Simulation summary

B2 V3 (space group P4/mbm, tetragonal) by DFT (r2SCAN) => interband ε2 (0.5 eV) 50, interband ε2 (0.75 eV) 48, interband ε2 (1 eV) 42, interband ε2 (1.25 eV) 34, interband ε2 (1.5 eV) 28, interband ε2 (2 eV) 23
Br1 Cl1 K1 (space group C2/m, monoclinic) by r2SCAN+rVV10 => distance to the next valence band 0.07 eV
Ba2CuScO4 (space group P4/mmm) by DFT (r2SCAN) => mean Bader basin volume (Ba) 24.8 Å³, mean Bader basin volume (Cu) 22.5 Å³, mean Bader basin volume (Sc) 8.1 Å³, mean Bader basin volume (O) 13.9 Å³
Ca2 Cu2 In1 (space group Immm, orthorhombic) by DFT (r2SCAN) => width of hyperbolic range 0.00 eV, mean interband ε2 from 800 to 2500 nm 49
Rb2BaO2 (space group P21/c) by r2SCAN+rVV10 => shear modulus 9.9 GPa, Young's modulus 26.3 GPa, Poisson ratio 0.33, density 4.51 g/cm³, hydrostatic bulk modulus 25.0 GPa, universal anisotropy index 0.62
ScMgGe2 (space group P4/mmm) by DFT (r2SCAN) => mean Bader basin volume (Sc) 11.9 Å³, mean Bader basin volume (Mg) 6.4 Å³, mean Bader basin volume (Ge) 27.7 Å³
Hf1 O6 Sn1 Ti1 (space group P4₂nm, tetragonal) by DFT (r2SCAN) => elastic constant (C11) 279 GPa, elastic constant (C12) 189 GPa, elastic constant (C13) 157 GPa, elastic constant (C33) 459 GPa, elastic constant (C44) 107 GPa, elastic constant (C66) 218 GPa
Ir1 P2 Rh1 Sr1 (space group I4̄m2, tetragonal) by DFT (r2SCAN) => nearest neighbours (Ir–P) 2.35 Å, nearest neighbours (Rh–P) 2.35 Å, nearest neighbours (Sr–P) 3.26 Å
Mg4Pt2GaSi (space group P-6m2) by DFT (r2SCAN) => field gradient Vzz (Ga) 16.8 ×10²¹ V/m², field gradient's asymmetry (Ga) 0.00, quadrupole coupling size (Ga) 69.4 MHz, highest NQR line (Ga) 34.7 MHz, field gradient Vzz (Si) 5.31 ×10²¹ V/m², field gradient's asymmetry (Si) 0.00
Ge2 Rh4 Zn1 (space group P4/mmm, tetragonal) by DFT (r2SCAN) => colour CIELAB (L*) 75, colour CIELAB (a*) 0.00, colour CIELAB (b*) 2, colour CIELAB (C*) 2
Mg1 Rh4 Zn1 Zr2 (space group R3̄m, rhombohedral) by DFT (r2SCAN) => unscreened plasma energy of free electrons 3.21 eV, lowest plasmon 13.74 eV, plasmonic quality −ε1/ε2 at 633 nm 0.18, sunlight absorbed by an opaque piece 43 %, daylight through a 10 nm film 34 %, width of hyperbolic range 0.00 eV
Cl6 Li1 Rb2 U1 (space group Fm3̄m, cubic) by r2SCAN+U shifted to the HSE06 gap => onset of direct absorption at 10 per μm 3.08 eV, direct absorption at 589 nm 0.00 per μm, efficiency of an ideal solar cell 0.5 μm thick by direct absorption 4.3 %
Ba1 Mg2 Sn2 (space group I4/mmm, tetragonal) by DFT (r2SCAN) => interband ε2 (0.5 eV) 10, interband ε2 (0.75 eV) 9.8, interband ε2 (1 eV) 9.9, interband ε2 (1.25 eV) 19, interband ε2 (1.5 eV) 18, interband ε2 (2 eV) 23
Y7Ni2S2 (space group Imm2) by DFT (r2SCAN) => nearest neighbours (Y–Ni) 2.76 Å, nearest neighbours (Y–S) 2.88 Å
Bi1 Na1 O8 S1 W1 (space group I4̄, tetragonal) by r2SCAN shifted to the HSE06 gap => refractive index at long wavelengths 1.99, electronic permittivity 3.97, refractive index at 589 nm 2.04, birefringence at long wavelengths 0.003, birefringence at 589 nm 0.000, Abbe number 31
B2 Mn3 Nb1 (space group P6/mmm, hexagonal) by DFT (r2SCAN) => magnetic moment 0.9 μB per atom
CaLaInAl (space group F-43m) by DFT (r2SCAN) => colour CIELAB (L*) 86, colour CIELAB (a*) -4, colour CIELAB (b*) -1, colour CIELAB (C*) 4
HfTiNi2Ge4 (space group P4mm) by DFT (r2SCAN) => states at Fermi level with spin-orbit coupling 0.58 per eV per atom
Bi3O2S3 (space group I4/mmm) by r2SCAN+rVV10 shifted to the HSE06 gap => refractive index at long wavelengths 3.35, electronic permittivity 11.2, refractive index at 589 nm 4.11, birefringence at long wavelengths 0.614, birefringence at 589 nm 1.113, onset of direct absorption at 1 per μm 1.39 eV
Ge13 Rh4 Yb3 (space group Pm3̄n, cubic) by DFT (r2SCAN) => mean Bader basin volume (Yb) 15.2 Å³, mean Bader basin volume (Rh) 18.3 Å³, mean Bader basin volume (Ge) 18.5 Å³
BaNbO2(AsO4) (space group P21/c) by DFT (r2SCAN) => electrons per atom (filled shells, Ba 5p) 5.9, band centre from the valence band top (filled shells, Ba 5p) -9.77 eV, electrons per atom (filled shells, Nb 4d) 2.6, band centre from the valence band top (filled shells, Nb 4d) -2.96 eV, electrons per atom (filled shells, As 4s) 0.5, band centre from the valence band top (filled shells, As 4s) -8.07 eV
Ga1 Ge1 Ir1 Ru1 (space group F4̄3m, cubic) by DFT (r2SCAN) => theoretical band gap with spin-orbit coupling 0.00 eV
S8 Tl1 V5 (space group Cm, monoclinic) by r2SCAN shifted to the HSE06 gap => refractive index at long wavelengths 3.43, electronic permittivity 11.8, refractive index at 589 nm 3.38, birefringence at long wavelengths 0.276, birefringence at 589 nm 0.661, onset of direct absorption at 1 per μm 1.48 eV
Bi6AtO12 (space group R-3) by r2SCAN+rVV10 => theoretical least direct gap 0.61 eV, theoretical band gap with spin-orbit coupling 0.30 eV